{"formula": "monoclinic V2TaNbO8", "sg": "Pm, no. 6", "xc": "DFT (LDA)", "atomic volume [Å3/atom]": 10.5}
{"formula": "PtTe2", "sg": "P-3m1", "experiment": "a = 4.018, c = 5.212 Å (CdI2 type)", "xc": "r2SCAN+D3(BJ)", "unit-cell parameter a [Å]": 4.037, "unit-cell parameter c [Å]": 5.279}
{"formula": "zinc-blende SiGe", "sg": "F-43m", "case": "(110) surface, 9.8 Å film, hydrogen-capped", "xc": "PBE0@PBE", "calculated minimum direct band gap [eV]": 2.316}
{"formula": "triclinic Hf8C3N5", "sg": "P-1, no. 2", "case": "neutral carbon-on-nitrogen antisite (C_{N}) (site 3 of 3), 32-atom cell, chemical potentials of the pure elements", "xc": "PET-MAD-S 1.6 (machine-learned potential)", "defect formation energy [eV]": 2.10}
{"formula": "Rh2SiGe", "sg": "Pmc21", "xc": "DFT (r2SCAN)", "calculated E_gap [eV]": 0.00}
{"formula": "orthorhombic ZrTiSi4", "sg": "Pmmn, no. 59", "xc": "DFT (r2SCAN)", "DOS within ~0.4 eV of E_F [states/eV per atom]": 0.234}
{"formula": "tetragonal NbSiAs", "sg": "P4/nmm, no. 129", "case": "(100) surface, d_slab = 5.2 Å", "xc": "DFT-PBEsol", "surface energy σ [J/m^2]": 2.19}
{"formula": "trigonal Hg6Se5Te", "sg": "P3m1, no. 156", "case": "neutral mercury vacancy (V_{Hg}) (site 5 of 6), 36-atom cell, chemical potentials of the pure elements", "xc": "DFT (LDA)", "remark": "doubtful: it includes the strain energy of another functional's geometry", "defect formation energy [eV]": 2.36}
{"formula": "tetragonal BaLaAlO4", "sg": "I4mm, no. 107", "case": "neutral aluminum vacancy (V_{Al}), 35 atoms per supercell", "xc": "DFT-PBE", "net spin magnetization integrated over the cell [Bohr magnetons]": 3, "largest local spin magnetic moment μ_spin [Bohr magnetons]": 0.487}
{"formula": "monoclinic Sc3Ga2AlN6", "sg": "Cm, no. 8", "case": "neutral gallium vacancy (V_{Ga}) (site 2 of 2), 36 atoms per supercell", "xc": "PBEsol0", "remark": "doubtful", "net spin magnetization integrated over the cell [Bohr magnetons]": 1}
{"formula": "trigonal VS2", "sg": "P-3m1, no. 164", "case": "two-dimensional (2D) nanosheet, layer count 1", "xc": "DFT (LDA)", "WF [eV]": 5.72}
{"formula": "monoclinic HfZrSe4", "sg": "P21/m, no. 11", "case": "(010) surface, d_slab = 4.0 Å", "xc": "HSE06@PBE", "ionization potential (IP) [eV]": 6.47}